{"compound": "Sc2NiAl", "space_group": "Pmm2, no. 25", "method": "SG4", "density of states within about 0.4 eV of the Fermi level [states/eV per atom]": 0.664}